Simulation summary

When Al<sub>2</sub>Sc<sub>5</sub>N<sub>7</sub> [R-3m] (+2% uniaxial strain along [0001]) is calculated with PBE, the volume is 10.8 Å³/atom.

We ran PBEsol on ZnSiN2 [R-3m] (on the lattice of ZnGeN2) and found that its bulk modulus is 155 GPa.

When TiHf<sub>3</sub>B<sub>4</sub> [Cmmm] is calculated with r2SCAN, the density of states within about 0.2 eV of the Fermi level is 0.490 states/eV per atom.

We ran PBEsol on Hg<sub>3</sub>BN<sub>3</sub> [P4/mmm] and found that its lowest optical phonon at the zone centre (negative if imaginary) is 22.86 cm⁻¹.